NiSi2(111) deposited on Ba2MgWO6(111)
functional: r²SCAN+rVV10 with HSE06 band edges
remark: this method failed a lab check: a barrier's change between two metals on one substrate
φ_Bn: 0.63 eV
φ_Bp: 3.66 eV

Re on Ge(001)
functional: r²SCAN with HSE06 band edges
φ_Bn: 0.59 eV
φ_Bp: 0.06 eV

Ga_Si at the B-type NiSi2/Si(111) interface, 1.95×10¹⁴ per cm²
functional: HSE06
remark: an idealized interface; the same calculation in r2SCAN failed its lab check
Φ_Bn: 0.99 eV
p-type Schottky barrier height: 0.16 eV

a-Sc0.7In0.3O1.5 on top of GaN
functional: r²SCAN with hybrid band edges
remark: a learned potential made the glass; this method failed a lab check: barrier for electrons
conduction-edge offset (Sc0.7In0.3O1.5 relative to GaN): 0.332 eV

Cu(111) on top of LaGaO3(120)
functional: r²SCAN+rVV10 with HSE06 band edges
φ_Bn: 2.49 eV

Ni3Si on a Si(100) substrate, with segregated Pt
functional: r²SCAN with HSE06 band edges
remark: this method failed its lab check
φ_Bn: 0.75 eV
φ_Bp: 0.37 eV

Ti3Sb on a 4H-SiC(0001) substrate
functional: r²SCAN with HSE06 band edges
remark: this method failed its lab check
φ_Bn: 0.96 eV
φ_Bp: 2.18 eV

Mo(110) on BN(110) (zinc blende structure)
functional: r²SCAN+rVV10 with HSE06 band edges
φ_Bn: 3.06 eV

P6/mmm ScB2(11-20) on Fm-3m YN(100)
functional: r²SCAN+rVV10 with HSE06 band edges
remark: this method failed a lab check: a barrier's change between two metals on one substrate
φ_Bn: 0.03 eV
φ_Bp: 1.04 eV

Pd(111)–1L-PtSe2 interface
functional: r²SCAN+rVV10 with HSE06 band edges
remark: this method failed a lab check: a barrier's change between two contacts, against spectra
φ_Bn: 1.163 eV
φ_Bp: 0.578 eV

Mo2B on ZnO(0001)
functional: r²SCAN with HSE06 band edges
remark: this method failed its lab check
φ_Bn: -0.52 eV
φ_Bp: 3.02 eV

Ni on a 6H-SiC(000-1) substrate
functional: r²SCAN with HSE06 band edges
remark: this method failed its lab check
φ_Bn: 1.34 eV
φ_Bp: 1.57 eV
experiment: Ni on SiC (6H): Schottky barrier for electrons 1.59 eV ((000-1) face, n-type, C-face, as-deposited contact), Schottky barrier for holes 1.62 eV (300 K, p-type, linear fit in T, I-V)

a-Ti0.9Nd0.1O1.95 on top of InGaAs2
functional: r²SCAN with hybrid band edges
remark: a learned potential made the glass; this method failed its lab check; 4f levels left out
conduction-edge offset (Ti0.9Nd0.1O1.95 relative to InGaAs2): 1.483 eV
valence-edge offset (barrier for holes): 2.534 eV

Ta2AlC on AlGaN2(10-10)
functional: r²SCAN with HSE06 band edges
remark: this method failed its lab check
φ_Bn: 1.95 eV
φ_Bp: 2.23 eV

LuPd(111) deposited on CdAs2(100)
functional: r²SCAN+rVV10 with HSE06 band edges
remark: this method failed a lab check: a barrier's change between two metals on one substrate
φ_Bn: 0.27 eV
φ_Bp: 0.64 eV

I4/mmm MoSi2(001) on P21/c TaON(11-1)
functional: r²SCAN+rVV10 with HSE06 band edges
remark: this method failed a lab check: a barrier's change between two metals on one substrate
φ_Bn: 0.27 eV
φ_Bp: 2.81 eV

P63/mmc PtSn(10-10) on Pnma Sb2S3(100)
functional: r²SCAN+rVV10 with HSE06 band edges
remark: this method failed a lab check: a barrier's change between two metals on one substrate
φ_Bn: 0.39 eV
φ_Bp: 1.39 eV

Ti(0001) deposited on zinc-blende BN(110)
functional: r²SCAN+rVV10 with HSE06 band edges
remark: this method failed a lab check: a barrier's change between two metals on one substrate
φ_Bn: 3.24 eV
φ_Bp: 2.55 eV

NiSi on a Si(100) substrate, with segregated N
functional: r²SCAN with HSE06 band edges
remark: this method failed its lab check
φ_Bn: 0.55 eV
φ_Bp: 0.57 eV

VP(10-10) deposited on Hf2N2S(0001)
functional: r²SCAN+rVV10 with HSE06 band edges
remark: this method failed a lab check: a barrier's change between two metals on one substrate
φ_Bn: 0.33 eV
φ_Bp: 1.42 eV

Hf5Si3 on a ZnO(10-10) substrate
functional: r²SCAN with HSE06 band edges
remark: this method failed its lab check
φ_Bn: -0.39 eV
φ_Bp: 2.89 eV

interfacial O occupying the N site in the TiN(111)/GaN(10-10) junction, 3.03×10¹⁴ per cm²
functional: r2SCAN
remark: a lone dopant may differ; an idealized interface; this method failed its lab check on Si and Ge
Φ_Bn: 0.59 eV
p-type Schottky barrier height: 1.76 eV

Pb(111) on top of Hf-terminated SrHfO3(101)
functional: r²SCAN+rVV10 with HSE06 band edges
φ_Bn: 2.65 eV

PtGe on an AlN(0001) substrate
functional: r²SCAN with HSE06 band edges
remark: this method failed its lab check
φ_Bn: 2.90 eV
φ_Bp: 2.71 eV

amorphous Sc0.6Ti0.4O1.7 on Si
functional: r²SCAN with hybrid band edges
remark: a learned potential made the glass; this method failed its lab check
conduction-edge offset (Sc0.6Ti0.4O1.7 relative to Si): 0.532 eV
valence-edge offset (barrier for holes): 3.584 eV

LaPb3(110) deposited on GaP(110)
functional: r²SCAN+rVV10 with HSE06 band edges
remark: this method failed a lab check: a barrier's change between two metals on one substrate
φ_Bn: 1.31 eV
φ_Bp: 0.90 eV

LaPb3 on an O-terminated diamond(111) substrate
functional: r²SCAN with HSE06 band edges
remark: this method failed its lab check
φ_Bn: 4.16 eV
φ_Bp: 1.13 eV

HfPt3 on an AlGaAs2(001) substrate
functional: r²SCAN with HSE06 band edges
remark: this method failed its lab check
φ_Bn: 0.86 eV
φ_Bp: 0.88 eV

LaCu2 on a Ga2AsSb(110) substrate
functional: r²SCAN with HSE06 band edges
remark: this method failed its lab check
φ_Bn: 0.11 eV
φ_Bp: 0.30 eV

amorphous Hf1O1.22N0.52 on monolayer WSe2
functional: r²SCAN with hybrid band edges
remark: a learned potential made the glass; this method failed its lab check
conduction-edge offset (Hf1O1.22N0.52 relative to WSe2): 1.164 eV
valence-edge offset (barrier for holes): 1.382 eV

VPt2 on 3C-SiC(001)
functional: r²SCAN with HSE06 band edges
remark: this method failed its lab check
φ_Bn: 0.51 eV
φ_Bp: 1.71 eV

Zn(0001)–1L-GeS interface
functional: r²SCAN+rVV10 with HSE06 band edges
remark: this method failed a lab check: a barrier's change between two contacts, against spectra
φ_Bn: 0.946 eV
φ_Bp: 1.453 eV